First-principles data

GaAl3N4 (Pm) was studied in PBEsol (remark: without LO-TO splitting), where its maximum zone-center phonon frequency (no LO-TO splitting) equals 725 cm-1.
AlGaSb₂ (Cm) was studied in PBE, where its E_form equals -0.17 eV/atom.